Computed values

Calculations on gaseous GeF3I (name: trifluoroiodogermane) with binary-encounter-Bethe (BEB) theory on Hartree-Fock orbitals with an ωB97M-V threshold (remark: not checked against measurements) yield a total electron-impact ionization cross section at 12 eV of 0.311 Å², a total electron-impact ionization cross section at 15 eV of 1.27 Å², a total electron-impact ionization cross section at 20 eV of 2.90 Å², a total electron-impact ionization cross section at 30 eV of 5.85 Å², a total electron-impact ionization cross section at 50 eV of 8.47 Å² and a total electron-impact ionization cross section at 70 eV of 9.23 Å². With B2GP-PLYP-D3(BJ)//ωB97X-D3(BJ), we obtain for the gas-phase dissociative electron attachment e⁻ + BH2(NMe2) → BH(NMe2)⁻ + H (remark: not checked against measurements) a thermochemical threshold energy at 0 K of 4.67 eV. With B2GP-PLYP-D3(BJ)//ωB97X-D3(BJ), we obtain for the gas-phase dissociative ionization e⁻ + Ru(C6H6)(cod) → Ru(cod) + C6H6⁺ + 2 e⁻ (cod: 1,5-cyclooctadiene) (remark: not checked against measurements) a thermochemical threshold energy at 0 K of 11.98 eV. With HSE06 on r2SCAN geometries, we obtain for a Ga atom (neighbours O at 1.80, 1.83 and 1.84 Å; nearest metal Zn at 3.08 Å; 1.89 Å from the defect) at an O vacancy (charge +1; the missing O was bonded to 2 Ga and 1 Zn; nearest metals Ga at 1.6 Å, Ga at 1.9 Å, Zn at 2.1 Å, Zn at 3.0 Å and In at 3.2 Å) in amorphous InGaZnO_x (In/Ga/Zn molar ratio 2/1/2) (remark: a learned potential made the glass; this form is never the stable one in HSE06) a net s spin on the atom (in its PAW sphere) of 0.017 electrons, a net p spin on the atom (in its PAW sphere) of 0.040 electrons and a net d spin on the atom (in its PAW sphere) of 0.013 electrons.